{"compound": "bare W(110)", "system": "ethanol adsorbed, 1.13 nm² cell", "method": "optB88-vdW//r2SCAN+rVV10", "remark": "not checked against measurements", "energy of molecular adsorption, with negative values meaning bound [eV]": -1.00}
{"compound": "clean copper (111) surface", "system": "bis(ethylcyclopentadienyl)ruthenium adsorbed on a full inhibitor layer of HCOOH (bound by HCOOH → CHO2* + ½ H2; 6.7 per nm²), less one molecule per cell,, lateral cell area: 1.48 nm²", "method": "rev-vdW-DF2//r2SCAN+rVV10", "remark": "not checked against measurements", "energy of molecular adsorption, with negative values meaning bound [eV]": -0.84}
{"compound": "amorphous SiO2 surface with an OH density of 4.1 nm⁻²", "system": "tetrakis(dimethylamido)hafnium adsorbed on a full inhibitor layer of 2,2,6,6-tetramethyl-3,5-heptanedione (enol) (bound by Hthd + OH* → C11H19O2* + H2O; 1.4 per nm²), lateral cell area: 1.45 nm²", "method": "r2SCAN+rVV10", "remark": "not checked against measurements; one patch of a glass that a learned potential made; the reference layer relaxed to a lower form; the slab has a lower form", "energy of molecular adsorption, with negative values meaning bound [eV]": -0.90}
{"compound": "clean cobalt (0001) surface", "system": "MoO2Cl2 adsorbed on a full inhibitor layer of 3-hexyne (bound by hexyne → C6H9* + ½ H2; 3.4 per nm²), less one molecule per cell,, lateral cell area: 1.47 nm²", "method": "rev-vdW-DF2//r2SCAN+rVV10", "remark": "not checked against measurements; the reference layer relaxed to a lower form", "energy of molecular adsorption, with negative values meaning bound [eV]": -2.31}
{"compound": "clean ruthenium (0001) surface", "system": "tricarbonyl(trimethylenemethane)ruthenium adsorbed on a full inhibitor layer of aniline (bound by aniline → C6H6N* + ½ H2; 1.9 per nm²), less one molecule per cell,, lateral cell area: 1.57 nm²", "method": "rev-vdW-DF2//r2SCAN+rVV10", "remark": "not checked against measurements", "energy of molecular adsorption, with negative values meaning bound [eV]": -3.39}
{"compound": "amorphous Si3N4 surface with 4.3 NH2 nm⁻² and 4.3 NH nm⁻²", "system": "butyltrihydroxysilane adsorbed, lateral cell area: 1.16 nm²", "method": "HSE06-D3(BJ)//r2SCAN+rVV10", "remark": "not checked against measurements; one patch of a glass that a learned potential made; the slab has a lower form", "energy of molecular adsorption, with negative values meaning bound [eV]": -1.54}
{"compound": "amorphous HfO2 with 6.7 OH per nm²", "system": "tetrakis(tert-butoxo)hafnium adsorbed on a full inhibitor layer of acetic acid (bound by AcOH + OH* → C2H3O2* + H2O; 6.7 per nm²), 1.19 nm² cell", "method": "HSE06-D3(BJ)//r2SCAN+rVV10", "remark": "not checked against measurements; crowded by its periodic images; one patch of a glass that a learned potential made", "energy of molecular adsorption, with negative values meaning bound [eV]": -1.28}
{"compound": "amorphous Al2O3 surface with an OH density of 7.2 nm⁻²", "system": "Mo(CO)6 adsorbed on a full inhibitor layer of butylphosphonic acid (bound by BuPO3H2 + OH* → PC4H10O3* + H2O; 5.4 per nm²), lateral cell area: 1.11 nm²", "method": "rev-vdW-DF2//r2SCAN+rVV10", "remark": "not checked against measurements; one patch of a glass that a learned potential made; the reference layer relaxed to a lower form; the slab has a lower form", "energy of molecular adsorption, with negative values meaning bound [eV]": -0.40}